SOGGA gives CrSnO₄ (#65) a cell volume per atom of 10.8 Å³ per atom.
r2SCAN gives Cu2Al2SSe3 (C2) a formation energy of -0.81 eV per atom.
PBEsol gives ordered Ga₀.₃₇₅Al₀.₆₂₅As₀.₅P₀.₅ (#160) (remark: doubtful) a mean electronic dielectric constant ε∞ of 10.01, an isotropic average of the lattice thermal conductivity tensor at 300 K of 25.78 W m-1 K-1, a κL (⊥ c, 300 K) of 31.43 W m-1 K-1, a lattice thermal conductivity in the c direction at 300 K of 14.47 W m-1 K-1, an orientation-averaged phonon thermal conductivity at 300 K for isotopically pure material of 26.06 W m-1 K-1 and a static refractive index n(0) averaged over directions of 3.164.
PET-OMAD-S (machine-learned potential) predicts that ordered Mg₀.₄Cd₀.₆Te (#160) has a cell volume per atom of 33.9 Å³ per atom.
LAK gives TiSnO₄ (#119) a mixing energy relative to TiO₂ and SnO₂ in the I41/amd structure of 32.30 meV atom⁻¹.
r2SCAN+D3(BJ)-ATM predicts that scandium tantalate (ScTaO₄) (#88) has a cell volume per atom of 10.8 Å³ per atom.
LDA predicts that RuNiCu4 (P4/mmm) has a calculated electronic band gap of 0.00 eV.
HSE06+D3(BJ) predicts that WSTe (#160) (under 3 GPa pressure) has a calculated electronic band gap of 0.90 eV.
PET-OMat-S (machine-learned potential) gives Cr₅NiPt₂N₂ (#139) a Debye temperature derived from elastic moduli of 457.9 K.
PBEsol+SOC gives Fe₂Ni₃Pt (#123) a magnetic moment per atom of 1.22 μB/atom.
PBEsol gives zinc orthotitanate (Zn₂TiO₄) (#12) (at the lattice parameters of Zn₂HfO₄) a calculated electronic band gap of 2.16 eV. Experiment gives unstrained Zn2TiO4 (cubic inverse spinel, Fd-3m) an optical gap of 3.56 eV (direct Tauc plot, phase assigned within multiphase powder, diffuse reflectance Tauc plot).
TASK gives R-Nb2O5 (C2/m) (+5.4% shear strain between [010] and [001]) a calculated electronic band gap of 3.19 eV. As measured, unstrained Nb2O5 (phase not stated) has a band gap of 3.4 eV (approximate).